Calculated properties

Calculations on a self-supporting film (orientation (11-20), thickness 1.49 nm) of Al3Ir (P6_3/mmc, hexagonal) (7 atomic layers) with PBEsol + non-self-consistent spin-orbit coupling on rescaled r2SCAN geometries yield a density of states at the Fermi level of 0.201 states/(eV atom).

With r2SCAN on PBEsol geometries, we obtain for randomly distributed substitutional Rh on W sites in W (Im-3m, cubic) (12.0 per 100 lattice sites) a density of states at the Fermi level of 0.65 states/(eV atom).

Calculations on a self-supporting film (orientation (101), thickness 1.16 nm) of Al3Hf (I4/mmm, tetragonal) (D022 structure, 13 atomic layers, both faces Al-terminated and cut 0.90 Å above the next Al layer) with RPBE on rescaled r2SCAN geometries (remark: partly reconstructed from the ideal cut) yield a density of states at the Fermi level of 0.273 states/(eV atom).

Calculations on a self-supporting film (orientation (0001), thickness 1.34 nm) of Re (P6_3/mmc, hexagonal) (6 atomic layers) with PBEsol + non-self-consistent spin-orbit coupling on rescaled r2SCAN geometries yield a density of states at the Fermi level of 0.710 states/(eV atom).

With LDA on PBEsol geometries, we obtain for a random distribution of zirconium vacancies in SiZr2 (I4/mcm, tetragonal) (6.2 per 100 lattice sites, or 9% of the Zr sites, begun with parallel moments) (remark: from only one cell; not fully relaxed; relaxed without spin) a density of states at the Fermi level of 0.81 states/(eV atom).

Calculations on anti-site disordering in Al2Pt (Fm-3m, cubic) (long-range order parameter 0.74, where 1 is ordered and 0 random) with r2SCAN on PBEsol geometries yield a density of states at the Fermi level of 0.36 states/(eV atom) and an E − E_perfect per atom of 0.216 eV per atom.

Calculations on a self-supporting film (orientation (111), thickness 1.39 nm) of AlTi (P4/mmm, tetragonal) (indices of the four-atom cell, 6 atomic layers) with PBEsol on rescaled r2SCAN geometries (remark: a lower magnetic state may have been missed) yield a density of states at the Fermi level of 0.912 states/(eV atom).

With DFT (r2SCAN), we obtain for a self-supporting film (orientation (111), thickness 1.73 nm) of Al2Au (Fm-3m, cubic) (15 atomic layers, both faces Al-terminated and cut 0.87 Å above the next Au layer) a density of states at the Fermi level of 0.401 states/(eV atom).

Calculations on an isolated [110] nanowire with a diameter of 0.43 nm, made of HfN (Fm-3m, cubic) (4 atoms per repeat, as Hf2N2) with DFT (r2SCAN) (remark: magnetic here, unlike the bulk, perhaps spuriously) yield an electronic DOS per atom at the Fermi energy (smearing applied, Fermi energy in the bandgap) of 0.000 states/(eV atom).

With DFT (PBEsol), we obtain for randomly placed In atoms on Al sites in NiAl (Pm-3m) (6.1 per 100 lattice sites, or 12% of the Al sites) a density of states at the Fermi level of 0.40 states/(eV atom).

With DFT (PBEsol), we obtain for randomly distributed substitutional Ru on Ni sites in NiSi (Pnma, orthorhombic) (3.1 per 100 lattice sites, or 6% of the Ni sites) a density of states at the Fermi level of 0.27 states/(eV atom).

Calculations on a self-supporting film (orientation (110), thickness 1.16 nm) of SiTa2 (I4/mcm, tetragonal) (11 atomic layers, both faces Ta-terminated and cut 0.75 Å above the next Si layer) with PBEsol + non-self-consistent spin-orbit coupling on rescaled r2SCAN geometries yield a density of states at the Fermi level of 0.851 states/(eV atom).

Calculations on randomly distributed substitutional Cu on Ru sites in Ru (P6_3/mmc, hexagonal) (6.2 per 100 lattice sites) with LDA on PBEsol geometries yield a density of states at the Fermi level of 0.83 states/(eV atom).

Calculations on a self-supporting film (orientation (111), thickness 1.19 nm) of Au (Fm-3m, cubic) (5 atomic layers, with 6.8 F atoms/nm² adsorbed in an ordered layer on the top face) with PBEsol + non-self-consistent spin-orbit coupling on rescaled r2SCAN geometries yield a DOS at EF per conductor atom of 0.310 states/(eV atom).

With DFT (r2SCAN), we obtain for a self-supporting film (orientation (111), thickness 0.38 nm) of NTa (Fm-3m, cubic) (3 atomic layers, both faces Ta-terminated) a density of states at the Fermi level of 0.426 states/(eV atom).

Calculations on randomly placed Nb atoms on Rh sites in Rh (Fm-3m) (12.0 per 100 lattice sites) with DFT (PBEsol) yield a density of states at the Fermi level of 1.1 states/(eV atom).

Calculations on an isolated [10-10] nanowire with a diameter of 0.75 nm, made of Al3Pt2 (P-3m1, trigonal) (20 atoms per repeat, as Al12Pt8) with RPBE on rescaled r2SCAN geometries (remark: partly reconstructed from the ideal cut; a lower structure may have been missed) yield an electronic DOS per atom at the Fermi energy (smearing applied, Fermi energy in the bandgap) of 0.289 states/(eV atom).

Calculations on randomly distributed substitutional Al on Zr sites in Al3Zr4 (P6/mmm, hexagonal) (6.2 per 100 lattice sites, or 11% of the Zr sites) with DFT (PBEsol) yield a density of states at the Fermi level of 0.53 states/(eV atom).

With DFT (PBEsol), we obtain for a self-supporting film (orientation (0001), thickness 0.79 nm) of Co (P6_3/mmc, hexagonal) (4 atomic layers, with 9.6 Cl atoms/nm² adsorbed in an ordered layer on the top face) (remark: a lower magnetic state may have been missed) a DOS at EF per conductor atom of 0.898 states/(eV atom).

With r2SCAN on rescaled PBEsol geometries, we obtain for an isolated [100] nanowire with a diameter of 2.11 nm, made of AlCo (Pm-3m, cubic) (88 atoms per repeat, as Al44Co44) (remark: another spin state competes) a density of states at the Fermi level of 0.286 states/(eV atom).

With r2SCAN on rescaled PBEsol geometries, we obtain for an isolated [110] nanowire with a diameter of 0.99 nm, made of Ni (Fm-3m, cubic) (18 atoms per repeat) a density of states at the Fermi level of 0.896 states/(eV atom).

With r2SCAN on PBEsol geometries, we obtain for randomly placed Zn atoms on Ru sites in RuAl (Pm-3m) (6.1 per 100 lattice sites, or 12% of the Ru sites) a density of states at the Fermi level of 0.54 states/(eV atom).

With RPBE on rescaled PBEsol geometries, we obtain for a free-standing 1.13 nm thick (111) film of Pt (Fm-3m) (5 atomic layers, with 7.5 H atoms/nm² adsorbed in an ordered layer on the top face) a DOS at EF per conductor atom of 2.61 states/(eV atom).

Calculations on an isolated [2-1-10] nanowire with a diameter of 1.15 nm, made of NTa2 (P-3m1, trigonal) (24 atoms per repeat, as Ta16N8) with RPBE on rescaled r2SCAN geometries yield a density of states at the Fermi level of 0.677 states/(eV atom).

With DFT (r2SCAN), we obtain for an isolated [110] nanowire with a diameter of 0.44 nm, made of Al3Ru2 (I4/mmm, tetragonal) (5 atoms per repeat, as Al3Ru2) (remark: magnetic here, unlike the bulk, perhaps spuriously; functionals differ widely on its moments; its moments gain little, and may vanish with more k-points) a density of states at the Fermi level of 0.848 states/(eV atom).

With RPBE on rescaled r2SCAN geometries, we obtain for a free-standing 0.71 nm thick (111) film of Ag (Fm-3m) (3 atomic layers, with 6.9 F atoms/nm² adsorbed in an ordered layer on the top face) a DOS at EF per conductor atom of 0.275 states/(eV atom).

Calculations on a self-supporting film (orientation (001), thickness 3.66 nm) of Al3Zr (I4/mmm, tetragonal) (D023 structure, 25 atomic layers, both faces Al-terminated and cut 2.14 Å above the next Al/Zr layer) with DFT (r2SCAN) yield a density of states at the Fermi level of 0.338 states/(eV atom).

With r2SCAN on PBEsol geometries, we obtain for a random distribution of interstitial fluorine in Al2Cu (I4/mcm, tetragonal) (2.9 per 100 lattice sites) a density of states at the Fermi level of 0.31 states/(eV atom).

Calculations on randomly distributed substitutional Ti on Sc sites in Al3Sc (Pm-3m, cubic) (2.9 per 100 lattice sites, or 12% of the Sc sites) with r2SCAN on PBEsol geometries yield a density of states at the Fermi level of 0.30 states/(eV atom).

Calculations on a free-standing 2.97 nm thick (111) film of OsSi (Pm-3m) (35 atomic layers, both faces Si-terminated) with PBEsol + non-self-consistent spin-orbit coupling on rescaled r2SCAN geometries yield a density of states at the Fermi level of 0.202 states/(eV atom).

Calculations on anti-site disordering in AlZr3 (Pm-3m, cubic) (long-range order parameter 0.00, where 1 is ordered and 0 random) with DFT (PBEsol) (remark: a cell changed shape, which a film might not allow) yield a density of states at the Fermi level of 1.1 states/(eV atom) and an E − E_perfect per atom of 0.147 eV per atom.

Calculations on an isolated [2-1-10] nanowire with a diameter of 1.08 nm, made of Al3Ni2 (P-3m1, trigonal) (27 atoms per repeat, as Al16Ni11) with DFT (r2SCAN) yield a density of states at the Fermi level of 0.431 states/(eV atom).